{"compound": "a free-standing (100) film of 6 cation layers cut from polar orthorhombic (Pca21) ZrO2", "system": "polar axis c, in-plane lattice relaxed, with areas as cut, bare", "method": "r2SCAN+rVV10", "remark": "not checked against measurements; the film left that phase as it relaxed, and what it became depends on the search; the k-mesh can miss a band edge", "ionisation energy (mean of both faces) [eV]": 8.31, "electron affinity (mean of both faces) [eV]": 3.89, "calculated band gap (counting any surface states) [eV]": 4.42}
{"compound": "polar o-phase (Pca21) HfO₂ (010) film with 8 layers of metal ions and vacuum on both sides", "system": "polar axis c, bare", "method": "r2SCAN+rVV10", "remark": "the same calculation in HSE06 missed its lab check; the k-mesh can miss a band edge", "ionisation energy (from the bulk band edge, mean of both faces) [eV]": 7.82}
{"compound": "t-Hf₀.₅Zr₀.₅O₂ (112) slab in vacuum (P42/nmc, 8 cation layers)", "system": "indexed on a 3.6 × 3.6 × 5.2 Å cell, Hf and Zr in alternate planes, at +1.5% biaxial strain, bare", "method": "one-shot HSE06 on r2SCAN+rVV10 orbitals and geometries", "remark": "this method missed its lab check; it may have no barrier to the lower form; only metastable; the k-mesh can miss a band edge", "ionisation energy (from the bulk band edge, mean of both faces) [eV]": 7.84}
{"compound": "(001)-cut slab of θ-Al₂O₃ (C2/m) with 6 cationic layers and vacuum on both sides", "system": "indexed on a 11.8 × 2.9 × 5.6 Å cell, at +2% biaxial strain, bare", "method": "one-shot HSE06 on r2SCAN+rVV10 orbitals and geometries", "remark": "not checked against measurements; the k-mesh can miss a band edge", "ionisation energy (mean of both faces) [eV]": 9.21, "electron affinity (mean of both faces) [eV]": 4.28, "calculated band gap (counting any surface states) [eV]": 4.92}